{"formula": "bulk Janus 3R-MoSeS", "case": "F(S) defect", "xc": "r²SCAN+rVV10 with HSE06 band edges", "full width at half maximum of the emission band at 300 K for hole capture at charge 0 [eV]": 0.32}
{"formula": "weberite-type Y3TaO7", "sg": "C2221", "xc": "DFT (r2SCAN)", "minimum Ta–O interatomic distance [angstrom]": 1.93, "minimum Y–O interatomic distance [angstrom]": 2.20}
{"formula": "LaTaGe3", "sg": "P63/mmc", "case": "(10-11) surface, ending in Ge over La and, on the other side, ending in 2 Ge over Ta", "xc": "DFT (r2SCAN)", "mean surface energy γ [J/m^2]": 1.25, "azimuthally averaged mean surface stress (tensile > 0) [N/m]": 1.2}
{"formula": "tetragonal Ba4 O10 Sn3", "sg": "I4/mmm", "case": "V(Sn) defect, site 2a at 0 0 0, in the growth that favours it most", "xc": "r²SCAN with HSE06 band edges", "formation energy ΔE_f with the Fermi level at the center of the bandgap [eV]": 6.13}
{"formula": "monoclinic Bi1 Cl6 Yb1", "sg": "C2", "xc": "r²SCAN+rVV10", "E_vac − E_CBM (monolayer) [eV]": 7.56, "monolayer thickness excluding van der Waals radii [angstrom]": 3.01, "stacking period per layer in the parent crystal [angstrom]": 5.90, "minimum interlayer atom–atom distance [angstrom]": 3.60}
{"formula": "orthorhombic Bi3 Ga1 S6", "sg": "Cmc21", "case": "N(S) defect, site 8b at 0.16 0.24 0.78, in the growth that favours it most", "xc": "r²SCAN+rVV10 with HSE06 band edges", "defect formation energy at the valence band maximum (q = +3) [eV]": 1.44, "defect formation energy at the valence band maximum (q = +2) [eV]": 1.62, "defect formation energy at the valence band maximum (q = +1) [eV]": 2.03, "defect formation energy at the valence band maximum (q = -1) [eV]": 3.79}
{"formula": "tetragonal Cu2 Gd1 Si2", "sg": "I4/mmm", "case": "(101) surface, Gd termination above Cu", "xc": "DFT (r2SCAN)", "E_vac − E_F [eV]": 2.6}
{"formula": "tetragonal Hf1 Rh2 Y1", "sg": "P4/mmm", "case": "(110) surface, Hf1 Rh2 Y1 termination above Hf1 Rh2 Y1", "xc": "DFT (r2SCAN)", "isotropic surface stress f (tensile positive) [N/m]": 4.0}
{"formula": "tetragonal Cu2 Mo1 Se4", "sg": "P-42m", "case": "V(Mo) defect", "xc": "r²SCAN+rVV10 with HSE06 band edges", "zero-phonon energy for hole capture at a centre of charge -1 [eV]": 0.94, "Franck–Condon relaxation energy on hole trapping by the -1 charge state [eV]": 0.04, "PL band maximum ħω_max for radiative capture of a VBM hole in charge state -1 [eV]": 0.90, "full width at half maximum of the emission band at 300 K for hole capture at charge -1 [eV]": 0.11}
{"formula": "2H-BaNiO3", "sg": "P63/mmc", "case": "O(i) defect, in the growth that favours it most", "xc": "r²SCAN with HSE06 band edges", "remark": "further charges may be stable", "defect formation energy at the valence band maximum (q = 0) [eV]": 2.49}
{"formula": "orthorhombic Hg1 Se4 Zn3", "sg": "Pmn21", "case": "Fe(Zn) defect, site 2a at 0 0.83 0.49, in the growth that favours it most", "xc": "r²SCAN+rVV10 with HSE06 band edges", "remark": "further charges may be stable", "defect formation energy at the valence band maximum (q = +1) [eV]": -0.42, "defect formation energy at the valence band maximum (q = 0) [eV]": 0.30, "defect formation energy at the valence band maximum (q = -1) [eV]": 2.31}
{"formula": "monoclinic Se6 Sn2 Te1", "sg": "C2/m", "case": "Sb(Sn) defect, in the growth that favours it most", "xc": "r²SCAN+rVV10 with HSE06 band edges", "defect formation energy at the valence band maximum (q = +1) [eV]": 0.09, "defect formation energy at the valence band maximum (q = 0) [eV]": 0.27, "defect formation energy at the valence band maximum (q = -1) [eV]": 0.57}
{"formula": "orthorhombic MnCoSi", "sg": "Pnma", "case": "(101) surface, MnSi termination above Mn", "xc": "DFT (r2SCAN)", "isotropic surface stress f (tensile positive) [N/m]": 0.0}
{"formula": "Pb0.75Fe0.25S", "sg": "Fm-3m", "case": "randomly mixed alloy", "xc": "r²SCAN+rVV10", "remark": "The cell didn't keep the structure that is given, since its atoms lie 0.40 Å (rms) from their sites and it was strained by 4%, so its values are those of a distorted form", "mixing energy [meV per atom]": 65.3, "mixing enthalpy interaction parameter [eV per shared site]": 0.696, "volumetric mass density [g/cm^3]": 6.83, "volume expansion relative to Vegard's rule [%]": 6.8}
{"formula": "orthorhombic Cu2 Mg1 S2 Se2 Si1", "sg": "Fmm2", "case": "(112) surface, Cu2SeS termination above MgSiSeS, from the bulk band edges", "xc": "DFT (r2SCAN)", "electron affinity (EA) [eV]": 3.8}
{"formula": "monoclinic In2 Li2 Se6 Si1", "sg": "Cc", "case": "V(Si) defect", "xc": "r²SCAN+rVV10 with HSE06 band edges", "remark": "further charges may be stable", "(+2/0) transition level above the valence band [eV]": 0.91, "(+2/0) transition level below the conduction band [eV]": 1.55, "(0/-2) transition level above the valence band [eV]": 1.81, "(0/-2) transition level below the conduction band [eV]": 0.64}